Calculations on AlTi2C MAX phase (P63/mmc, No. 194) with PBEsol+DMFT yield a largest lasting moment of a d shell in the paramagnet of 0.059 μB, a largest instantaneous moment of a d shell of 1.553 μB and a mass enhancement of the quasiparticles of 1.102.

With PBEsol+DMFT, we obtain for MnAu2GeS4 (I-4, No. 82) (same cell size and shape as Ag2MnGeS4) a largest lasting moment of a d shell in the paramagnet of 4.757 μB and a largest instantaneous moment of a d shell of 4.783 μB.

With PBEsol+DMFT, we obtain for C54 titanium disilicide (Fddd, No. 70) (-1.6% isotropic strain within the (100) plane) a largest lasting moment of a d shell in the paramagnet of 0.071 μB, a largest instantaneous moment of a d shell of 1.639 μB and a mass enhancement of the quasiparticles of 1.092.

Calculations on Nb2BAs (P63/mmc, No. 194) with PBEsol+DMFT yield a largest lasting moment of a d shell in the paramagnet of 0.000 μB, a largest instantaneous moment of a d shell of 1.692 μB and a mass enhancement of the quasiparticles of 1.059.

With PBEsol+DMFT, we obtain for TaRh2 (P63/mmc) a largest lasting moment of a d shell in the paramagnet of 0.088 μB, a largest instantaneous moment of a d shell of 1.252 μB and a mass enhancement of the quasiparticles of 1.088.

Calculations on In3PtRh2Mg3 (P-62m, No. 189) with PBEsol+DMFT yield a largest lasting moment of a d shell in the paramagnet of 0.073 μB, a largest instantaneous moment of a d shell of 1.093 μB and a mass enhancement of the quasiparticles of 1.064.

With PBEsol+DMFT, we obtain for SnNiP (F-43m, No. 216) a largest lasting moment of a d shell in the paramagnet of 0.054 μB, a largest instantaneous moment of a d shell of 0.964 μB and a mass enhancement of the quasiparticles of 1.114.

With PBEsol+DMFT, we obtain for Co4CuAgAl2 (Cmmm) (+4.5% biaxial strain in the (001) plane) a largest lasting moment of a d shell in the paramagnet of 1.078 μB, a largest instantaneous moment of a d shell of 1.645 μB and a mass enhancement of the quasiparticles of 3.634.

With PBEsol+DMFT, we obtain for rhombohedral perovskite lanthanum chromite (remark: not the ground state) a largest lasting moment of a d shell in the paramagnet of 2.869 μB and a largest instantaneous moment of a d shell of 3.020 μB.

Calculations on CoNb (P4/mmm, No. 123) with PBEsol+DMFT yield a largest lasting moment of a d shell in the paramagnet of 0.270 μB, a largest instantaneous moment of a d shell of 1.742 μB and a mass enhancement of the quasiparticles of 1.367.

Calculations on Fe3Si (Fm-3m) (-2.4% uniaxial strain along [110]) with PBEsol+DMFT yield a largest lasting moment of a d shell in the paramagnet of 2.322 μB and a largest instantaneous moment of a d shell of 2.597 μB.

With PBEsol+DMFT, we obtain for ZrNiF6 (Fm-3m, No. 225) (+1.5% isotropic strain within the (001) plane) a largest lasting moment of a d shell in the paramagnet of 1.937 μB and a largest instantaneous moment of a d shell of 1.953 μB.

With PBEsol+DMFT, we obtain for NiPdCaP2 (I-4m2, No. 119) (+3.6% [001] uniaxial strain, lateral dimensions fixed) a largest lasting moment of a d shell in the paramagnet of 0.126 μB, a largest instantaneous moment of a d shell of 0.982 μB and a mass enhancement of the quasiparticles of 1.292.

With PBEsol+DMFT, we obtain for W3MoSi2C6 (P3m1) a largest lasting moment of a d shell in the paramagnet of 0.177 μB, a largest instantaneous moment of a d shell of 1.736 μB and a mass enhancement of the quasiparticles of 1.042.

With PBEsol+DMFT, we obtain for CoCaLiH6 (F-43m, No. 216) a largest lasting moment of a d shell in the paramagnet of 0.013 μB and a largest instantaneous moment of a d shell of 1.183 μB.

Calculations on AuNb3 (Pm-3n, No. 223) (ε_biax = +3% in the (111) plane, all other strains zero) with PBEsol+DMFT yield a largest lasting moment of a d shell in the paramagnet of 0.243 μB, a largest instantaneous moment of a d shell of 1.771 μB and a mass enhancement of the quasiparticles of 1.192.